Simulation summary

the aqueous half-reaction [IrCl(H2O)5]³⁺ + e⁻ ⇌ [IrCl(H2O)5]²⁺ was studied in ωB97M-V/C-PCM//B3LYP-D4 with no outer waters and a literature proton hydration energy (remark: the same calculation in ωB97M-V/SMD missed its lab check; a structure keeps a stray imaginary mode), where its standard half-cell reduction potential versus SHE equals 3.86 V. interstitial hydrogen in amorphous indium gallium zinc oxide (In:Ga:Zn = 2:1:2) (simulation cell of 161 atoms, sample ID 5) was studied in HISS (remark: a learned potential made the glass; the activation energy is too high, to judge by measurements), where its activation energy for long-range migration out of the deepest trap site, charge +1 equals 1.64 eV. Within PBEsol ΔSCF on r2SCAN+rVV10 geometries, a Cl atom (bonded to As; one of 3 alike) of gaseous arsenic trichloride (AsCl3) (free gas-phase molecule) (remark: its lab check passed, but lacked some of these elements) is found to have a binding energy Eb of the chlorine 2p3/2 level with respect to the vacuum level on a scale anchored to one measured peak of 206.03 eV and a Cl 2p3/2 BE shift (reference: Cl attached to H in HCl vapor) of -1.36 eV. Within DD-PBE0, one Cl atom replacing one O atom in amorphous In-Zn oxide (In:Zn atomic ratio 5:1) (site-averaged, EF at the CBM, relative to ½Cl2 and ½O2) (remark: a learned potential made the glass; not checked against measurements; some sites trap no further electrons) is found to have an E_f (q = +1) of 1.13 eV. The reaction Si-Si + HF → Si-F + H-Si of one molecule with one Si-Si bond in a-SiO_x with x = 1.75 (simulation cell: Si40O70) (scission of a representative 2.32 Å Si–Si bond, attacked end attached to 3 O and 1 Si, leaving end to 2 O and 2 Si at 106°, 106° and 117° relative to the scissile bond) was studied in r2SCAN+rVV10 (remark: the glass is a bond-switching model), where its zero-point contribution to the precursor-state energy (referenced to the gas-phase molecule and pristine glass) equals 0.08 eV and its zero-point vibrational energy correction to the reaction energy (isolated molecule and bare glass as reactants) equals 0.08 eV. IrAl(110) / TaN(0001) (WC type, Ta-terminated) coincidence interface containing interstitial H (1 solute per 1.14 nm², 9:16 surface unit cell match, twist angle 5.9°, TaN strain -0.4% and -4.2%) was studied in r2SCAN (remark: not checked against measurements; an idealized interface, with no sites tried inside the TaN; the host has moments that may be an artifact; the conductor would break within itself first), where its EFS^seg, bulk IrAl interstitial site to TaN fracture surface (negative if bound) equals -3.16 eV. Within scalar-relativistic LDA, an isolated Mg⁰–Br⁰ atom pair (lowest-energy state found, classical scattering from the repulsive branch, as a function of c.m. collision energy) (remark: not checked against measurements) is found to have a transport cross section at 100 eV of 3.30 Å². Within HSE06 on r2SCAN geometries, an In atom (bonded to 6 O; 3.77 Å from the defect) at an O vacancy holding one H (charge +1; as H on metal; the missing O was bonded to 2 Ga and 1 Zn; nearest metals Ga at 1.8 Å, Ga at 2.0 Å, Zn at 2.7 Å, Zn at 2.9 Å and Zn at 3.2 Å) in a-InGaZnO4 (cooling rate 3 K/ps) (remark: such values missed their lab check, which had only other elements; a learned potential made the glass) is found to have a nuclear quadrupole interaction constant C_Q(¹¹⁵In) of -210 MHz. LaAl2Ge2 (P-3m1) (structure optimized with r2SCAN) was studied in HSE06, where its ρ₀λ product along a (constant mean free path approximation) equals 13.5 ×10⁻¹⁶ Ω m², its c-axis ρ₀λ figure of merit in the constant-mean-free-path approximation equals 72.7 ×10⁻¹⁶ Ω m² and its ρλ product (constant mean free path, from the direction-averaged conductivity) equals 18.6 ×10⁻¹⁶ Ω m². Within r2SCAN, ZnO (P63mc) at a doping level of 1.2×10²¹ cm⁻³ (2.78% substitution of Zn by Ge) (periodically repeated neutral dopants, lattice constants fixed at the undoped r2SCAN values, no SOC) (remark: not checked against measurements; the Fermi level is uncertain) is found to have an EF relative to the CB edge of 1.674 eV. Within r2SCAN+rVV10, free-standing rs-MgO(100) (bulk space group Fm-3m, thickness of 8 cation layers) (no adsorbates) (remark: not checked against measurements) is found to have an in-plane surface stress τ in the direction of the 2.96 Å cell vector (positive in tension) of 3.45 N/m, a surface stress f⊥ (perpendicular to the 2.96 Å cell edge, positive for tension) of 3.45 N/m and a magnitude of the shear component of the surface stress along the 2.96 Å axis of 0.00 N/m. Within PBE0-D3(BJ)//ωB97X-D3(BJ), the gas-phase dissociative electron attachment e⁻ + Si(NMe2)3(OMe) → Si(NMe2)2(OMe)⁻ + NMe2 (remark: not checked against measurements) is found to have an Eth (thermochemical, 0 K) of 3.09 eV. Within transition-state theory on r2SCAN+rVV10, the reaction N-SiH2I* + NH3 → N-SiH2(NH2)* + HI (co-reactant's ligand exchange; following N-H* + SiH2I2 → N-SiH2I* + HI; the grafted Si is bonded to one NH of the surface) on β-Si3N4(0001) with 6.0 NH2 and 6.0 NH per nm² (1.50 nm² cell) (remark: this method missed its lab check on barriers; the products lie above the transition state) is found to have a log10 of the surface reaction rate constant in s⁻¹, starting from the adsorbed state, at 300 °C of 7.7 and a log10 of the surface reaction rate constant in s⁻¹, starting from the adsorbed state, at 400 °C of 8.2. Within LC-ωPBE-D3(BJ)/SMD//B3LYP-D4 with no outer waters and a literature proton hydration energy, the aqueous equilibrium C3H3O4⁻ ⇌ C3H2O4²⁻ + H⁺ (ligand, in any protonation state: malonate) (remark: the same calculation in ωB97M-V/SMD missed its lab check; the method's mean absolute error on like measurements is 3.8 log units) is found to have a negative base-10 logarithm of the acid dissociation constant at 25 °C of 14.1. An N atom (bonded to 2 C and Si) of intact adsorbed SiH3(NiPr2) on Mo(110) with half a monolayer of O adsorbed at three-fold hollows in a (2×1) pattern (coverage = 0.89/nm2) was studied in RPBE ΔSCF on r2SCAN+rVV10 geometries (remark: not checked against measurements; at best metastable, as a reacted form is lower; the hole is probably overscreened in this small cell), where its N 1s binding energy shift relative to N bonded to 2 C and Si in gas-phase SiH3(NiPr2), with the work function of the adsorbate-free surface added equals -0.36 eV. an isolated S⁰–V⁰ atom pair (energies in the center-of-mass system, collision at zero impact parameter, lowest state found) was studied in scalar-relativistic MP2 (remark: not checked against measurements), where its minimum internuclear distance at a collision energy of 3000 eV equals 0.3018 Å. initially clean Rh(100) after adsorption of 3.5 O atoms per nm² (A = 1.15 nm² per surface cell) was studied in r2SCAN+rVV10 (remark: its electronic state is in doubt), where its nbb,broken per simulation cell equals 0.0. gaseous Pt(OAc)2 (name: bis(acetato)platinum) was studied in ωB97M-V//ωB97X-D3(BJ), where its Pt 5d contribution to the orbital occupied by the extra electron at the optimized anion geometry equals 51 %, its Pt 6s contribution to the orbital occupied by the extra electron at the optimized anion geometry equals 33 %, its O 2p contribution to the orbital occupied by the extra electron at the optimized anion geometry equals 14 % and its root-mean-square radius of the excess electron's orbital at the optimized anion geometry equals 1.6 Å. free-standing 2H-MoS2 monolayer with Hf at the S site was studied in HSE06 (remark: a lower bound, as the guest's own compounds aren't counted; not checked against measurements), where its Mo-rich formation energy for charge state q = 0, with hafnium supplied from its hcp metal equals 1.13 eV and its S-rich formation energy for charge state q = 0, with hafnium supplied from its hcp metal equals 2.59 eV. Within transition-state theory on optB88-vdW//r2SCAN+rVV10, the reaction [C6H6N]* + Mo(NMe2)4 → NMe2* + [C6H6N]Mo(NMe2)3 (Mo(NMe2)4 = tetrakis(dimethylamido)molybdenum) at a full inhibitor layer of aniline (bound by aniline → C6H6N* + ½ H2; 4.5 per nm²) on clean TiN (100) facet (1.78 nm² slab cell, gas phase at 10 Pa) (remark: not checked against measurements; from a constrained structure, not a true saddle; with estimated vibrations) is found to have a base-10 logarithm of the reactive sticking coefficient, 250 °C of -46.4. A free-standing 0.86 nm diameter [110] nanowire of RhSi (P213) (30 atoms per repeat, as Rh15Si15) was studied in PBEsol on rescaled r2SCAN geometries (remark: functionals differ widely on its moments), where its maximum magnetic moment per atomic site equals 0.00 Bohr magnetons. an unsupported 4-cation-layer HfO2 (010) slab cleaved from the antipolar Pbca phase (orientation given in the axes of a 10.0 × 5.2 × 5.0 Å cell, both faces clean) was studied in r2SCAN+rVV10 (remark: not checked against measurements), where its total energy of the corresponding bulk phase relative to the bulk m-phase (P21/c) equals 24.0 meV per cation. The band of the Si-O stretch of O bonded to Hf and Si (mixed with the antisymmetric Hf-O stretch of O bonded to Hf and Si; the 3rd highest in wavenumber of 3 such; one mode per cell) at the reacting site after the step O-H* + (O)2HfCl2* → (O)3HfCl* + HCl (earlier: HfCl4 binds at O-H and loses Cl as HCl, then the grafted group loses Cl as HCl to another O-H) on SiO2 (amorphous, surface OH: 4.1 nm⁻²) (A_cell = 1.5 nm²) was studied in rev-vdW-DF2 (remark: such values missed their lab check in r2SCAN+rVV10; one small patch, and a learned potential made the glass; the product may have lower forms), where its wave number (harmonic) equals 895 cm^-1. Within r2SCAN, Bi_{Zr} in monoclinic ZrO2 (in the q = -1 charge state) is found to have a Bader atomic charge at a single Zr site (distance to defect centre: 3.6 Å) of 2.65 e, a Bader atomic charge at a single O site (distance to defect centre: 3.7 Å) of -1.30 e, a Bader atomic charge at a single Zr site (distance to defect centre: 4.0 Å) of 2.64 e, a Bader atomic charge at a single O site (distance to defect centre: 4.3 Å) of -1.30 e and a Bader atomic charge at a single O site (distance to defect centre: 4.6 Å) of -1.35 e. The reaction MoO2Cl2 → MoO2Cl* + Cl* (dissociative adsorption) on InAs(110) surface without adsorbates (lateral cell area of 1.57 nm²) was studied in RPBE//r2SCAN+rVV10 (remark: r2SCAN+rVV10 missed its lab check on barriers), where its barrier height referenced to the adsorbed state equals 0.18 eV, its apparent barrier referenced to separated reactants equals 0.09 eV and its energy barrier of the reverse step equals 0.56 eV. Si–O bond cleavage in Si(OH)2F-OSiH3 (a cluster model of SiO2) by HF in aqueous solution (extra explicit waters: 3, etchant: 1 M, mechanism: associative) was studied in PBE0-D3(BJ)/SMD//B3LYP-D4 (remark: this method missed its lab check; the change with temperature is unreliable), where its log10 of the reaction rate per bond in 1/s from the Eyring equation at 80 °C with 1 M etchant equals 4.7. Within r2SCAN-D4//ωB97X-D3(BJ), the gas-phase ion-pair formation e⁻ + SiH3(tBu) → SiH3⁻ + tBu⁺ + e⁻ (remark: not checked against measurements) is found to have an Eth (thermochemical, 0 K) of 8.45 eV. C2H5_ads on ruthenium (10-15) was studied in optB88-vdW//rev-vdW-DF2 (remark: the same calculation in rev-vdW-DF2 missed its lab check), where its formation energy referenced to gas-phase CH4 and H2 equals 0.53 eV. Within a collision-limit estimate on CCSD(T)//PBE0-D3(BJ), the gas-phase reaction TeMe(iBu) → TeMe + iBu (remark: not checked against measurements; spin-orbit coupling is treated only roughly) is found to have a maximum possible log10 k∞ at 200 °C, k∞ in s⁻¹ of -5.2, a maximum possible log10 k∞ at 300 °C, k∞ in s⁻¹ of -0.9 and a maximum possible log10 k∞ at 400 °C, k∞ in s⁻¹ of 2.1. N_O in amorphous In-Ga-Zn-O (In:Ga:Zn = 1:3:2) (original local environment of the O site: 1 Ga at 1.79 Å, 2 Zn at 1.94 and 2.10 Å, 1 In at 2.41 Å) was studied in HSE06 (remark: a learned potential made the glass; not checked against measurements, and a related check on crystals missed; a single hole may be bound too weakly; one site in one model; includes a lasting rearrangement of the glass), where its (+/0) donor level below the conduction band equals 0.80 eV and its (+/0) donor level above the valence band equals 2.01 eV. the isolated neutral Ti–Ti diatomic system (lowest-energy state found, with respect to the isolated atoms) was studied in scalar-relativistic LDA (remark: not checked against measurements), where its two-body interaction energy at 1.1 Å separation equals 34.37 eV, its two-body interaction energy at 1.2 Å separation equals 18.52 eV, its two-body interaction energy at 1.3 Å separation equals 8.470 eV, its two-body interaction energy at 1.4 Å separation equals 2.323 eV, its two-body interaction energy at 1.5 Å separation equals -1.196 eV and its two-body interaction energy at 1.6 Å separation equals -3.051 eV. An F atom (bonded to 3 Co of the surface; one of 3 alike) of reacted ClF3 (split into Cl (on Co) and 3 × F (on Co)) on clean Co(0001) (coverage = 1.19/nm2) was studied in r2SCAN+rVV10 (remark: other products may be lower), where its shortest adsorbate–surface F–Co distance equals 1.97 Å, its longest F–Co(surf) bond length equals 2.10 Å and its height above the topmost non-hydrogen atom of the adsorbate-free surface equals 1.5 Å.